Calculated properties

Compound  Symmetry  System  measured  Theory  Remark  Result
Ta2Nb2TiC5  R3m  -  -  r²SCAN  -  density of states N(E) averaged over approximately E_F ± 0.4 eV 0.316 states/eV per atom
ordered GeSe0.4Te0.6  Cm  V_Ge^{×} (site 5 of 5), 30-atom cell, from the pure elements  -  r2SCAN-L  doubtful: it includes the strain energy of another functional's geometry  E_form 0.36 eV
GaAlPSb  P-4m2  P_Ga^{×}, 32-atom cell  -  r2SCAN+D4  -  total spin moment per cell 0.000 μB; largest on-site spin moment 0.000 μB
stannite CuZn2InS4  I-42m  (100) surface, 13.6 Å film  -  r2SCAN+D3(BJ)-ATM+SOC  -  EA 3.68 eV
Ba5RhAu2  Pbam  V_Rh^{×}, 32-atom cell, from the pure elements  -  HSE  doubtful: it includes the strain energy of another functional's geometry  E_form 1.15 eV
AgAuTe  C2/m  S_Te, 25% S  -  GGA-PBEsol  -  cell length a 7.530 Å; b lattice parameter 6.676 Å; unit-cell edge length c 5.501 Å; ⟨d⟩ from the doped site to its 4 NNs 2.493 Å; atomic volume change ΔΩ/Ω_0 -2.010 %
Ti8N3O  C2/m  -  -  HSE  -  density of states N(E) averaged over approximately E_F ± 0.4 eV 0.478 states/eV per atom
Ti2NbC2N  I4mm  V_Ti^{×} (next to 2 C and 4 N), 30-atom cell  -  r²SCAN  -  average nearest-neighbor outward relaxation at the defect site 0.111 Å; maximum host-atom displacement Δr_max 0.133 Å
Ba2Ag3InAl4  P-4m2  -  -  GGA-PBEsol  -  density of states N(E) averaged over approximately E_F ± 0.4 eV 0.567 states/eV per atom
L10 CoPt  P4/mmm  Y substituting for Pt, 1 in 16  -  r²SCAN  -  cell length a 2.716 Å; unit-cell edge length c 3.716 Å; ⟨d⟩ from the doped site to its 12 NNs 2.807 Å; atomic volume change ΔΩ/Ω_0 2.733 %
Sc3Cu3SiGe2  P31m  -  -  HSE  -  density of states N(E) averaged over approximately E_F ± 0.4 eV 0.126 states/eV per atom
Rh4CuAl5  P4/mmm  (110) surface, 8.4 Å film  -  optB88-vdW  doubtful: it includes the strain energy of another functional's geometry  surface formation energy 1.85 J m-2
HfZr2S6  R-3  Ta_Hf, 1 in 4  -  HSE06+D3(BJ)  -  calculated max. energy gap near E_F 1.438 eV; calculated gap between the highest occupied and lowest unoccupied levels 0.000 eV
CoCu2Al8  C2/m  (001) surface, 5.0 Å film  -  vdW-DF-C09  doubtful: it includes the strain energy of another functional's geometry  surface formation energy 1.41 J m-2
Ti2VMo5N4  Pmm2  Vac_N^{×} (next to 5 Mo and 1 V), 24-atom cell  -  r²SCAN  -  average nearest-neighbor outward relaxation at the defect site -0.106 Å; maximum host-atom displacement Δr_max 0.400 Å
ZrIrGa5  P4/mmm  Li_Ga (12-fold site), 1 in 20  -  r²SCAN  -  cell length a 4.216 Å; unit-cell edge length c 6.677 Å; ⟨d⟩ from the doped site to its 12 NNs 2.884 Å; atomic volume change ΔΩ/Ω_0 -0.618 %
VW7  P4/mmm  H_i^{×}, 32-atom cell, V-rich  -  BEEF-vdW  doubtful: it includes the strain energy of another functional's geometry  E_form 0.81 eV
In7AlP7As  Pm  -  -  TASK  -  calculated max. energy gap near E_F 1.760 eV; calculated gap between the highest occupied and lowest unoccupied levels 1.760 eV
SrHgO2  R-3m  (11-20) surface plane, 11.5 Å film  -  r²SCAN  -  average distance from each atom to its closest neighbor 2.097 Å; film thickness (nucleus to nucleus) 9.347 Å; minimum distance between any two atoms 1.970 Å
InGa3Al4Se8  P3m1  -  -  DD-RSH-CAM  -  calculated max. energy gap near E_F 1.837 eV; calculated gap between the highest occupied and lowest unoccupied levels 1.837 eV
InHBr  C2/m  (001) surface, 17.9 Å film  -  r²SCAN  -  surface formation energy 0.08 J m-2
Ti2W2Co3PtSi8  C2/m  -  -  r²SCAN  -  volume 13.5 Å³ per atom
ZnO  I4/m  (110) surface, 17.4 Å film  ZnO (P63mc): ionisation energy 7.92 eV  vdW-DF2  -  ionisation energy 6.25 eV
Ta3Ag2  I4/mmm  (1 1 0) surface plane, 7.1 Å film  -  HSE  -  vacuum work function 4.55 eV
ordered Nb2W0.5Mo2.5  P4/mmm  (1 1 0) surface plane, 9.0 Å film  -  r2SCAN+SOC  -  vacuum work function 4.45 eV
CuBSe2  C2/m  I substituting for Se (3-fold site), 1 in 16  -  r²SCAN  -  energy of substitution 0.42 eV
Au2Ag8In  C2/m  -  -  GGA-PBEsol  without LO-TO splitting  ω_max(Γ) 157 cm⁻¹
PtCu2Al  I-4m2  (1 0 0) surface plane, 5.6 Å film  -  r2SCAN+SOC  doubtful: it includes the strain energy of another functional's geometry  surface formation energy 1.80 J m-2
Mg5Zr4  -  (101) film, about 8 Å thick ({103} on the underlying tetragonal axes)  -  HSE  doubtful: this k-mesh is coarse for a metal  vacuum work function 3.65 eV
HfNH  F-43m  (1 1 0) surface plane, 7.0 Å film  -  TASK  -  ionisation energy 4.28 eV
Nb2WRh3Al6  Cmmm  -  -  DFT-LDA  -  density of states N(E) averaged over approximately E_F ± 0.4 eV 0.462 states/eV per atom
YLuN2  P-3m1  -  -  r²SCAN  -  formation enthalpy -2.06 eV per atom